Calculated properties

At the rVV10 level, C4H5N3O2 (P1) (+3% uniaxial strain along [100], other dimensions held) (remark: doubtful) shows a conduction-band effective mass of 2.66 m₀.